Computed values

Within r2SCAN, an In atom (bonded to 6 O; 3.72 Å from the defect) at interstitial H (charge -1; as H on metal; nearest metals Zn at 1.6 Å, Zn at 2.4 Å, In at 2.7 Å, In at 3.3 Å and In at 3.4 Å) in a-In-Zn-O (cation ratio In:Zn = 2:1) (remark: such values missed their lab check, which had only other elements; a learned potential made the glass; usually not the lowest form at this charge) is found to have a ¹¹⁵In nuclear quadrupole coupling constant (C_Q) of -165 MHz and an asymmetry parameter of the nuclear quadrupole interaction of 0.49. Within LAK on r2SCAN geometries, an In atom (bonded to 6 O; to 5 O without the defect; 3.39 Å from the defect) at an O vacancy holding two H (charge 0; as two H on metals; the missing O was bonded to 4 In; nearest metals In at 2.2 Å, In at 2.2 Å, In at 2.2 Å, In at 2.4 Å and In at 3.7 Å) in a-In-Ga-O (cation ratio In:Ga = 3:1) (remark: such values missed their lab check, which had only other elements; a learned potential made the glass) is found to have a ¹¹⁵In nuclear quadrupole coupling constant (C_Q) of 294 MHz. Within HSE06 on r2SCAN geometries, an In atom (bonded to 5 O; 2.02 Å from the defect) at an O vacancy (charge +2; the missing O was bonded to 2 In and 1 Ga; nearest metals Ga at 2.0 Å, In at 2.0 Å, In at 2.5 Å, In at 3.4 Å and In at 3.4 Å) in amorphous In-Ga oxide (In:Ga = 2:1) (remark: such values missed their lab check, which had only other elements; a learned potential made the glass) is found to have a ¹¹⁵In nuclear quadrupole coupling constant (C_Q) of -67 MHz. Within LAK on r2SCAN geometries, an In atom (bonded to 6 O; 3.11 Å from the defect) at an O vacancy holding two H (charge +2; as one H on metal and a hydroxyl; the missing O was bonded to 3 In and 1 Zn; nearest metals In at 2.1 Å, In at 2.2 Å, Zn at 2.7 Å, In at 2.7 Å and Zn at 2.9 Å) in a-In–Ga–Zn–O with cation ratio In:Ga:Zn = 3:1:1 (remark: such values missed their lab check, which had only other elements; a learned potential made the glass) is found to have a ¹¹⁵In nuclear quadrupole coupling constant (C_Q) of -138 MHz. An In atom (bonded to 6 O; 3.15 Å from the defect) at interstitial H (charge +1; as a hydroxyl; nearest metals In at 2.5 Å, In at 2.6 Å, In at 2.7 Å, In at 2.8 Å and In at 2.9 Å) in In2O3 in the amorphous phase was studied in LAK on r2SCAN geometries (remark: such values missed their lab check, which had only other elements; a learned potential made the glass), where its ¹¹⁵In nuclear quadrupole coupling constant (C_Q) equals 263 MHz. Within LAK on r2SCAN geometries, an In atom (bonded to 6 O; 3.83 Å from the defect) at an O vacancy (charge +2; the missing O was bonded to 2 In and 2 Zn; nearest metals Zn at 2.3 Å, In at 2.4 Å, In at 2.4 Å, Zn at 2.7 Å and In at 3.8 Å) in amorphous In-Zn oxide (In:Zn = 5:1) (remark: such values missed their lab check, which had only other elements; a learned potential made the glass) is found to have a ¹¹⁵In nuclear quadrupole coupling constant (C_Q) of 182 MHz.